Simulation summary

Formula  Symmetry  System  Theory  Nearest-neighbor distance averaged over all atoms [Å]  Distance between the top and bottom atomic planes of the slab [Å]  Shortest interatomic distance [Å]
zinc-blende InN  -  (110)-oriented surface, 8.8 Å thick layer  DFT-PBEsol  2.116  7.168  2.060
rhombohedral Hf2NP  R-3m  (11-20)-oriented surface, 6.8 Å thick layer  DFT-PBE  2.274  5.774  2.161
trigonal Te  P3121  (0001)-oriented surface, 4.0 Å thick layer  DFT-r2SCAN  2.581  1.300  2.581
tetragonal YVO4  I41/amd  (110)-oriented surface, 7.5 Å thick layer  DFT-PBEsol  1.803  6.957  1.700
HfZrC2  R-3m  (11-20) surface, 8.2 Å film  DFT-PBEsol  2.241  6.439  2.178
orthorhombic Fe3CoPtNi  Amm2  (010)-oriented surface, 7.4 Å thick layer  DFT-PBE  2.492  5.639  2.423
bcc Mo  -  (110)-oriented surface, 13.4 Å thick layer  DFT-PBE  2.679  10.99  2.650
tetragonal NbNiAl2  I-4m2  (100)-oriented surface, 3.8 Å thick layer  DFT-PBEsol  2.513  2.739  2.461